Simulation summary

wurtzite GaN (space group P63mc), Mn on Ga's site next to Sc on Ga's site, charge +2, spin 1, about Cs symmetry by PBEsol on HSE06 geometries → net spin on all the Ga atoms 0.12 electrons, net spin on all the Mn atoms 1.74 electrons, net spin on all the N atoms 0.12 electrons, net spin on all the Sc atoms 0.02 electrons
zinc-blende GaP (space group F-43m), Nb on Ga's site, charge +1, spin 1/2, about D2d symmetry by DD-PBE0 on HSE06 geometries → net spin on all the Ga atoms 0.13 electrons, net spin on all the Nb atoms 0.78 electrons, net spin on all the P atoms 0.09 electrons